Calculated properties

FeNi9Pt2 [P4/mmm, tetragonal] by r2SCAN → Fermi-level DOS including spin-orbit effects 0.95 per eV per atom, cohesive energy Ec including the spin-orbit interaction 4.76 eV/atom
RbGeP [Cm, monoclinic] by r2SCAN+rVV10 → cell volume per atom 38 Å³ per atom
LaCuMg2Se4 [Cmcm] by r2SCAN → valence-band separation Ev1 − Ev2 0.00 eV
Co3Ni12Ir [P4/mmm] by r2SCAN → unscreened plasma frequency 5.04 eV, root mean square (RMS) electron velocity on the Fermi surface 3.14 ×10⁵ m/s, ρ0λ product 8.34 ×10⁻¹⁶ Ω m², ωp,min 4.79 eV, maximum plasma energy ħω_p 5.17 eV, ρλ product along the best axis 7.98 ×10⁻¹⁶ Ω m²
La4NSeS2 [P2/m, monoclinic] by r2SCAN → nearest-neighbour bond length d(La–N) 2.69 Å, nearest-neighbour bond length d(La–S) 2.86 Å, nearest-neighbour bond length d(La–Se) 2.97 Å
Na2YSbTe4 [P2/m, monoclinic] by HSE06 → theoretical band gap Eg 1.4 eV
Sr2InBi4 [P-4m2, tetragonal] by r2SCAN+rVV10 → unscreened free-carrier plasma energy ħω_p 3.93 eV, lowest bare plasma energy over all polarisations 0.89 eV, lowest plasmon excitation energy 1.91 eV, photon-energy span of the clear window above the plasmon 0.00 eV, absorptance averaged over the solar spectrum in the opaque limit 46 %, visible light transmission (VLT) through a 10 nm film 41 %
Cs3Ag2PbCl9 [P-3m1] by r2SCAN+rVV10 → orbital-resolved DOS at EF for Ag 4d (eV⁻¹ per Ag atom) 0.75, orbital-resolved DOS at EF for Pb 6s (eV⁻¹ per Pb atom) 0.20, orbital-resolved DOS at EF for Pb 6p (eV⁻¹ per Pb atom) 0.069, orbital-resolved DOS at EF for Cl 3p (eV⁻¹ per Cl atom) 0.29
half-Heusler HfPdSn [F-43m] by r2SCAN → valence-band separation Ev1 − Ev2 0.00 eV
GdNi(SO4)(OH)3 [Pnma, orthorhombic] by r2SCAN+U → average spin moment ms per Gd site including the moments it induces 7 μ_B, average spin moment ms per Ni site including the moments it induces 2 μ_B
ZrCu9In2 [R-3m, rhombohedral] by r2SCAN → ε′(633 nm) -12, ε2 at 633 nm 20
Cu6CoSnS8 [F-43m, cubic] by r2SCAN → net magnetization 0.1 μB per atom